DFT (PBEsol) gives the CaTbFe₂Si₄ (010) surface [#6] (spin-restricted) a surface energy per unit area of 1.70 J/m^2.
r2SCAN meta-GGA gives the In₁₈WN₂₀ (120) surface [#31] a surface energy per unit area of 1.38 J/m^2.
r2SCAN meta-GGA predicts that the (310) surface of Na2SiS3 [Cmc21] (remark: perhaps lowered by a distortion) has a surface energy per unit area of 0.33 J/m^2.
r2SCAN meta-GGA predicts that the Mn₄GeP (001) surface [#62] has a surface energy per unit area of 1.51 J/m^2.